Computed values

Q: What does r²SCAN+rVV10 give for the band of the bend of NH bonded to N and Ru (mixed with the twist of NH2 bonded to N and Ru; the higher in wavenumber of 2 such; one mode per cell) at the reacting site after the step O-Ru(EtCp)* + N2H4 → O-Ru(NHNH2)* + EtCpH (earlier: Ru(EtCp)(dmpd) binds at O-H and loses dmpd as Hdmpd; dmpd = 2,4-dimethylpentadienyl) on (101) surface of α-cristobalite SiO2 with 4.9 Q³ silanols/nm² (cell area 1.6 nm²) (remark: not checked against measurements; the product may have lower forms)?
A: The infrared intensity (per cell, field normal to the surface) is 4.8 km/mol.

Task: estimate the r²SCAN+rVV10 result for the band of the Si-N stretch of NH2 bonded to Si (3 modes per cell) at the reacting site after the step N-H* + HfBr4 → N-HfBr3* + HBr on β-phase Si3N4 (0001) surface with areal densities of 6.0 NH2/nm² and 6.0 NH/nm² (cell area 1.5 nm²) (remark: not checked against measurements; the product may have lower forms; less sure, as it couples to atoms that were held).
Answer: infrared intensity (per cell, field normal to the surface) 89 km/mol